Computed values

[r²SCAN+SOC] Ag3Sn [I4/mmm], Cd substituting for Ag (Cd_Ag) (site 1 of 2), 1 in 24: density of states within about 0.4 eV of the Fermi level = 0.287 states/eV per atom
[HSE06] C2Hf3N3Ti2 [Imm2], neutral Hf vacancy (V_Hf) (site 3 of 3), 50-atom cell: density of states within about 0.4 eV of the Fermi level = 0.181 states/eV per atom
[r²SCAN] TaRu3B [Pm-3m], W substituting for Ta, 1 in 8: density of states within about 0.4 eV of the Fermi level = 0.298 states/eV per atom
[LDA] AgAl5 [P3m1], neutral B in an interstitial position (B_i), 48-atom cell: density of states within about 0.4 eV of the Fermi level = 0.364 states/eV per atom